Computed values

Compound  Space group  Case  Method  Remark  Result
amorphous SnO2  -  reaction Sn-O + CH3OH → Sn-OCH3 + H-O of one molecule with one Sn-O bond, at one 1.93 Å bond picked for a low transition state, with the attacked Sn bonded to 5 O, and the leaving O to 2 Sn at an angle of 141° to the bond  transition-state theory on r2SCAN+rVV10  not checked against measurements; a learned potential made the glass; other bonds change too; may be several orders of magnitude too high; the search is unsure in glasses with a metal; the attacked bond doesn't fully break; no tunnelling or back reaction  log10 of the rate constant in s⁻¹ (once the molecule is beside the bond, 25 °C) 4.8; log10 of the rate per bond in s⁻¹ (in equilibrium with the gas at 1 bar, 25 °C) -20.7
near-interface V_Si at Al2O3/4H-SiC(0001)  -  5.9 Å from interface 1 toward the 4H-SiC bulk, Si face (0001) of 4H-SiC in contact with Al2O3, C-coordinated site, CN = 4  HSE06  one site in one model; the defect moves or rebonds away from this site; this method missed its lab check  vertical level above valence band of 4H-SiC (charge +1 to 0) 2.51 eV; relaxation energy after the vertical transition (charge +1 to 0) 0.46 eV; vertical level above valence band of 4H-SiC (charge 0 to +1) 1.54 eV; relaxation energy after the vertical transition (charge 0 to +1) 0.51 eV; mass-weighted displacement ΔQ between the charge states (+1/0) 1.6 amu^½ Å
HfSiO4  I41/amd  Si on Hf's site next to Y on Hf's site, charge 0, spin 1/2, about Cs symmetry, nucleus: Hf with 8 O at 2.11 to 2.29 Å, 4.64 Å from the atom with the most spin  HSE06  a lower, rearranged state exists; the isotropic part lacks core polarization  isotropic ¹⁷⁷Hf hyperfine coupling a -1.26 MHz; axial ¹⁷⁷Hf hyperfine coupling b (A∥ = a + 2b) -0.04 MHz
H3PO4-mediated hydrolytic scission of the Si–O bond in aqueous SiF3-OHf(OH)3 (a molecular model of hafnium silicate)  -  microsolvated by 3 extra waters, 1 mol/L etchant, associative route  ωB97M-V/SMD//B3LYP-D4  this method missed its lab check; includes the metal's uptake of water; the metal may hold too few waters; forms with a further bridge, which can be much lower, were left out  electronic energy of the third intermediate relative to the separated reactants (adduct) -141.3 kJ/mol; electronic energy of the fourth transition state relative to the separated reactants (H transfer) -114.9 kJ/mol; electronic energy of the fourth intermediate relative to the separated reactants (adduct) -117.5 kJ/mol; electronic energy of the fifth transition state relative to the separated reactants (Si-O breaks) -103.2 kJ/mol; electronic energy of the product complex relative to the separated reactants -148.7 kJ/mol